Simulation summary

formula & space group & theory & remark & energy relative to the P-3m1 ordering [meV atom⁻¹] \\
\hline
trigonal Cu2InScO4 & P312, #149 & HSE & doubtful: it includes the strain energy of another functional's geometry & 15.36 \\
Ti2CN & P3m1 & GGA-PBEsol & doubtful: it includes the strain energy of another functional's geometry & -10.81 \\
trigonal WMoTe4 & P3m1, #156 & rev-vdW-DF2 & - & 0.005 \\
trigonal ScCu2GaO4 & P312, #149 & PBE+U & doubtful: it includes the strain energy of another functional's geometry & 10.84 \\
HfNbAlC & P63mc & GGA-PBE & doubtful & -21.03 \\
TiCrN2 & R-3m & PET-OMat-S (machine-learned potential) & - & -2.447 \\
WMo2N3 & P-6m2 & GGA-PBE & doubtful: it includes the strain energy of another functional's geometry & 2.228 \\
monoclinic LiSbTe2 & C2, #5 & DFT-LDA & - & 26.06 \\
hexagonal TiNbAlC & P6_3mc, #186 & PET-MAD-S 1.6 (machine-learned potential) & - & -28.05 \\
trigonal MgZnO2 & P3m1, #156 & r²SCAN & - & -0.774 \\